Formula; Symmetry; System; Theory; Remark; Result
OH⁻-mediated Si–O bond scission in the SiO2 model cluster Si(OH)2F-OSiH3 in water; -; no further explicit waters, etchant at 1 mol/L, associative path; LC-ωPBE-D3(BJ)/SMD//B3LYP-D4; "this method missed its lab check; with so few waters the separated reactants lie too high, so the etchant seems too reactive"; "activation free energy at 25 °C (largest rise from the reactants or any earlier minimum) 57.9 kJ/mol; log10 of the Eyring rate constant per bond (s⁻¹) at 25 °C and 1 M etchant 2.6"
Ge-Ge bond oxidation by aqueous peracetic acid (Ge cluster model Ge(GeH3)F2-GeH3); -; explicit solvation by 3 further H2O, 1 mol/L etchant, a pathway other than the lowest identified, oxidation proceeding in one step; ωB97M-V/SMD//B3LYP-D4; "this method missed its lab check; ωB97M-V's barriers for Ge and SiGe are far above those from measured etch rates"; activation free energy at 25 °C (largest rise from the reactants or any earlier minimum) 113.2 kJ/mol
amorphous HfO2 with 6.7 OH/nm²; -; "reaction O-H* + HfCp(NMe2)3 → O-Hf(C5H5)(NMe2)2* + HNMe2 (HfCp(NMe2)3 = (cyclopentadienyl)tris(dimethylamido)hafnium) at a full inhibitor layer of CF3COOH (bound by CF3COOH + OH* → C2O2F3* + H2O; 4.2 per nm²), 1.19 nm² supercell, gas pressure 10 Pa"; transition-state theory on rev-vdW-DF2//r2SCAN+rVV10; "not checked against measurements; an unconfirmed saddle; one patch of a glass that a learned potential made; with estimated vibrations"; "Arrhenius Ea of the reaction from the adsorbed state at 250 °C 1.57 eV; log10 of the rate constant from the adsorbed state in s⁻¹ at 250 °C -4.5; log10 of the reaction probability at 250 °C -19.4"
addition reaction MoOF4 + BH3 → MoH(BH2O)F4 in the gas phase; -; -; transition-state theory with Eckart tunneling on CCSD(T)//ωB97X-D3(BJ); "not checked against measurements; may be far slower at low pressure; its basis overbinds saddles with such heavy atoms, so the barrier is probably too low"; "log₁₀ of the second-order rate constant (cm³ molecule⁻¹ s⁻¹) in the infinite-pressure limit at 100 °C -19.2; log₁₀ of the second-order rate constant (cm³ molecule⁻¹ s⁻¹) in the infinite-pressure limit at 200 °C -17.8; log₁₀ of the second-order rate constant (cm³ molecule⁻¹ s⁻¹) in the infinite-pressure limit at 300 °C -16.9; log₁₀ of the second-order rate constant (cm³ molecule⁻¹ s⁻¹) in the infinite-pressure limit at 400 °C -16.3"
low-density amorphous InGaZnO4 (4.75 g/cm³); -; "O atom (bonded to 2 In and 1 Ga; 2.76 Å from the defect) at an O vacancy holding one H (charge -1; as H on metal; the missing O was bonded to 1 In, 1 Ga and 1 Zn; nearest metals In at 2.0 Å, Zn at 2.0 Å, Ga at 2.0 Å, Ga at 3.0 Å and Zn at 3.7 Å)"; r2SCAN; "not checked against measurements; a learned potential made the glass; it may ionize in a larger cell; metals trap two of the electrons, and in HSE06 such forms are almost never as stable as charge +1; without the cell's charged background, about 0.2 eV higher per unit of positive charge; with the core hole its sign may differ"; "initial-state chemical shift of the O 1s binding energy from its mean in the defect-free film -0.42 eV; O 1s binding energy shift without final-state effects, relative to the same atom in the absence of the defect -0.26 eV"
rutile SnO2; P42/mnm; vacancy of O next to a vacancy of Sn, charge -1, spin 1/2, about C1 symmetry; r2SCAN on HSE06 geometries; -; "sum of O atomic spin populations 1.02 electrons; sum of Sn atomic spin populations -0.02 electrons"
the gas-phase dissociative electron attachment e⁻ + CuH(dmap) → CuH⁻ + dmap; -; dmap: 1-dimethylamino-2-propoxo; PBE0-D3(BJ)//ωB97X-D3(BJ); not checked against measurements; thermochemical threshold Eth(0 K) 2.14 eV
amorphous SiO2 with 4.1 OH/nm²; -; "reaction SiMe(NMe2)3 → SiC7H21N3(H)* (in which the surface's O-H bond parts, with what it took from the surface in brackets; SiMe(NMe2)3 = tris(dimethylamino)(methyl)silane), 1.45 nm² supercell, gas pressure 10 Pa"; transition-state theory on r2SCAN+rVV10; "this method missed its lab check on sticking probabilities; one patch of a glass that a learned potential made; the adsorbed and transition states count from slightly different forms of the surface; the product can fall back, so it assumes a further step that takes 1 s; the reference surface relaxed to a lower form; the slab has a lower form"; "log10(r_net / s⁻¹) per site at 150 °C, competing reactions neglected -0.1; log10(r_net / s⁻¹) per site at 250 °C, competing reactions neglected -3.0; log10(r_net / s⁻¹) per site at 350 °C, competing reactions neglected -5.0; log10(r_net / s⁻¹) per site at 450 °C, competing reactions neglected -6.5"
wurtzite gallium nitride; P63mc, #186; interstitial Al, μi = μi(pure element) for every species; r2SCAN with HSE06 band edges; "a lower state may be missing; an unsure finite-size correction; not checked against measurements"; "ΔHf (EF = E_VBM + Eg/2) 3.47 eV; stable charge state q at midgap EF 3 e"
pair of neutral Sc and Tc atoms in vacuum; -; different orbitals for different spins, lowest state found; scalar-relativistic MP2; "less sure, as one determinant describes the pair poorly; unlike r2SCAN's"; net number of unpaired electrons at 1.8 Å 0.00
amorphous SiOCN (hydrogen content 11 at.%, cell composition Si40O40N18C10H14); -; one H2O molecule, at the bottleneck of one simulation cell, in a ring of 10 Si, 3 C, 2 N and 5 O atoms, centered 2.29 Å from the nearest atom of the unperturbed glass, shortest contact H–O 1.59 Å; transition-state theory on r2SCAN+rVV10; "not checked against measurements; the glass is a bond-switching model; for the intact gas, which may also react with the glass; uncertain by an order of magnitude or more; a real film may be far more permeable"; "common logarithm of that cell's permeation coefficient in mol/(m s Pa) for a dilute gas at 200 °C -17.4; common logarithm of that cell's permeation coefficient in mol/(m s Pa) for a dilute gas at 400 °C -16.8"
clean NiAl(110); -; "surface Al atom (bonded to 6 Ni and 2 Al, and to Cl of the adsorbate; 0.2 Å above the adsorbate-free surface's top heavy atom; one of 2 alike) beside intact adsorbed InCl3, adsorbed at a surface density of 1.08 × 10¹⁴ per cm²"; r2SCAN+rVV10; -; "minimum bond distance r_min(Al–Ni) 2.50 angstrom; longest Al–Ni bond 2.68 angstrom; shortest Al-Al bond distance 2.89 angstrom; longest Al-Al bond distance 2.91 angstrom; Al–Cl bond length to the adsorbate 2.32 angstrom"
cubic boron arsenide; F-43m, #216; Ru-for-B substitution; HSE06; -; "shortest Ru–As separation, defect charge -1 2.23 angstrom; magnitude of the Ru displacement from its lattice site for defect charge -1 0.35 angstrom"
cubic yttrium oxide; Ia-3, #206; Y monovacancy, charge +1, spin 1, on the Y site with 6 O at a mean 2.28 Å, about C1 symmetry, nucleus: O with 3 Y at 2.15 to 2.23 Å, 3.14 Å from the atom with the most spin; r2SCAN on HSE06 geometries; "the state is in doubt; in a test radical the isotropic part was over 25% off the all-electron value"; "isotropic part of the ¹⁷O hyperfine tensor -6.99 MHz; ¹⁷O axial hyperfine parameter b with A∥ = a + 2b -7.76 MHz"
HCOOH adsorbed on the hydroxylated (10-10) surface of wurtzite ZnO carrying 3.0 terminal OH, 3.0 bridging OH and 3.0 H2O per nm²; -; undissociated, 0.75 molecules/nm²; r2SCAN+rVV10; at best metastable, as a reacted form is lower in r2SCAN+rVV10; "Bader net charge on the adsorbed molecule or its fragments -0.05 e; vacuum level shift upon adsorption 0.06 eV"
ferroelectric Pca2_1 Hf0.5Zr0.5O2(001) film sandwiched between Re(0001) electrodes under short-circuit conditions; -; abrupt monodomain MFM stack, ordered alloy of 8 cation layers, hcp Re strained to the ferroelectric's lattice, P with respect to cubic fluorite; r2SCAN+rVV10; "this method missed its lab check; the electrode is strained by up to 5.5%; includes any change in the interface's bonding"; "ΔφBn on switching P from pointing toward the electrode to pointing away from it -0.60 eV; change in electron Schottky barrier height on polarization reversal, scaled to a thick film (P away from minus toward the electrode) -0.52 eV; effective screening length λ -0.042 angstrom"
the reaction BHOC(CH3)(CHC(CH3)(O))* → BOC(CH3)(CHC(CH3)(O))* + H* on Ru(10-15); -; -; rev-vdW-DF2; not checked against measurements; ΔEr (each adsorbed species calculated separately) -0.43 eV
gas-phase reaction PCl → P + Cl; -; -; r2SCAN-D4//PBE0-D3(BJ); -; bond dissociation energy at 298 K (as an enthalpy) 342.2 kJ/mol
near-interface V_N, Si3N4 on the polar faces of Al0.25Ga0.75N; -; 5.3 Å from the N-face Al0.25Ga0.75N (000-1) interface (interface 2) into the amorphous Si3N4, bonded to 3 Si; HISS; "one site in one model; includes a wider rearrangement of the stack; not converged with the cell's size; the same calculation in HSE06 missed its lab check"; U_eff = E(q+1) + E(q−1) − 2E(q) at q = +2 -0.15 eV
the reaction Ir(CH2CHCHCH2)(Cp)* → Ir(Cp)* + CH2CHCHCH2* on Ir(211); -; -; optB88-vdW//rev-vdW-DF2; this method puts whole depositions too far uphill; ΔEr (each adsorbed species calculated separately) -1.89 eV
thermal atomic layer deposition of CoSi from CoCl2 followed by SiH4 on the mixed Co/Si-terminated CoSi(100) surface; -; doses: 10 Pa for 2 s then 100 Pa for 10 s, with 5 s purges; a mean-field microkinetic model on rev-vdW-DF2 (worse than guessing on published processes); "this model missed its lab check; growth from the precursor alone may be false; some by-products' volatility is assumed; no growth of CoSi; that may be false, as this functional puts deposition too far uphill; growth may be false, as a reactant would probably just condense"; "net GPC (Co, 100 °C) 0.014 atoms/nm²; net GPC (Si, 100 °C) 0.028 atoms/nm²"
bare rutile TiO2(110); -; ordered monolayer of the thiol C12H26S (R-SH → RS* + H*, R = dodecyl, H* on a surface anion), molecules packed at 3.49 per nm², 2 to a cell; rev-vdW-DF2; "this kind of calculation missed its lab check; sensitive to the slab's thickness; such tilts were far too large; protons moved, so the layer isn't quite the equation's product"; average tilt of the tails away from the perpendicular to the surface 54.5 deg
gas-phase dissociative electron attachment e⁻ + SiCl3(OSiMe3) → SiCl2(OSiMe3) + Cl⁻; -; -; ωB97M-V//ωB97X-D3(BJ); not checked against measurements; thermochemical threshold Eth(0 K) 1.32 eV
gaseous NbCl5(AsH3)⁻; -; doublet, anion of: (arsine)pentachloroniobium; ωB97X-D3(BJ); -; "maximum Hirshfeld spin population on a single Cl atom 0.07; Hirshfeld spin population on the arsine ligand 0.03"